| compound | case | functional | remark | segregation energy relative to a substitutional site in bulk Mo (negative = favorable segregation) [eV] |
|---|---|---|---|---|
| Sn impurity at the bcc Mo Σ7 (321)[-111] symmetric tilt GB | solute on the Mo site 1.8 Å away from the interface plane, boundary area of 0.93 nm² per solute atom | r²SCAN | this method missed its lab check | -0.32 |